DFT results

B2 ZrRu in Pm-3m was studied in DFT-r2SCAN, where its plasma energy ħω_p equals 4.8 eV, its rms electron speed at E$_{F}$ equals 0.80 ×10⁶ m/s, its logarithmic moment ω$_{ln}$ of the Eliashberg function equals 21 meV, its ħω̄_2 equals 22 meV, its electron-phonon coupling constant λ times mean square phonon energy equals 77 meV² and its energy below which phonons contribute 50% of the EPC constant λ equals 22 meV. The Sr 3d core level of RhCa$_{2}$Sr in Cmcm (reference: strontium, in space group 225) was studied in DFT-r2SCAN, where its binding energy relative to the Fermi level equals 133.18 eV, its binding energy shift ΔE$_{B}$ equals -1.02 eV, its initial-state contribution to the core-level shift equals -1.06 eV and its final-state screening contribution to the chemical shift equals 0.04 eV. Within DFT-r2SCAN, Al2SnO4F2 in Pnma (at 300 K) is found to have a median heat-carrier MFP of 46 nm, a median heat-carrier speed of 3.3 km/s and a median lifetime of the phonons responsible for heat conduction of 13 ps. Within r2SCAN+U, CrAl$_{2}$F$_{9}$ in P$\bar{3}$m1 (remark: has imaginary modes) is found to have a minimum phonon frequency (negative if imaginary) of -72 cm-1, a maximum phonon wavenumber of 785 cm-1 and a highest long-wavelength LO phonon frequency ω$_{LO}$ of 785 cm-1. SnBi$_{6}$Se$_{10}$ in R$\bar{3}$m was studied in r2SCAN+rVV10 and r2SCAN, where its wavenumber of the most intense infrared band equals 66 cm-1, its intensity of the strongest IR band equals 5487 km/mol, its total IR intensity equals 8913 km/mol and its highest infrared-active longitudinal optical mode frequency equals 181 cm-1. V$_{2}$Ni$_{2}$BaO$_{8}$ in R$\bar{3}$ was studied in PBEsol+U (remark: without LO-TO splitting), where its highest optical phonon frequency at Γ equals 933 cm-1. Within r2SCAN+rVV10 and r2SCAN, MgSb$_{2}$F$_{12}$ in P$\bar{1}$ is found to have a wavenumber of the most intense infrared band of 603 cm-1, an intensity of the strongest IR band of 477 km/mol, a total IR intensity of 3063 km/mol and a highest infrared-active longitudinal optical mode frequency of 729 cm-1. Negative charge carriers (e⁻) in SnNa$_{3}$Si$_{3}$O$_{9}$F in C2/m was studied in r2SCAN + SOC, where its thermoelectric power at 300 K and a carrier density of 1e+18 cm⁻³ equals -411 μV K⁻¹, its thermoelectric power at 300 K and a carrier density of 1e+19 cm⁻³ equals -219 μV K⁻¹ and its thermoelectric power at 300 K and a carrier density of 1e+20 cm⁻³ equals -72 μV K⁻¹.